DFT results

| crystal | system | method | remark | result |
|---|---|---|---|---|
| interstitial O near the interface of amorphous Al2O3 on amorphous InGaZn4O7 | 5.7 Å into the amorphous InGaZn4O7 from interface 1, bonded to 1 Ga + 2 Zn at charge +1, bonded to 3 Ga at charge -2 | TASK | one site in one model; the glass itself may hold the carrier; the defect moves or rebonds away from this site; the same calculation in HSE06 missed its lab check | defect level (+1/0) above E_V of a-InGaZn4O7 0.12 eV |
| Ga replacing Hf near the interface of an amorphous HfO2 layer on amorphous InGaZn4O7 | 2.1 Å from interface 2 in a-HfO2, coordinated by 8 O | r²SCAN | one site in one model; the glass itself may hold the carrier; involves a charge at which the stack's own anions bond to each other; the same calculation in HSE06 missed its lab check | defect level (+2/+1) above E_V of a-InGaZn4O7 0.25 eV; defect level (+1/-1) above E_V of a-InGaZn4O7 0.92 eV |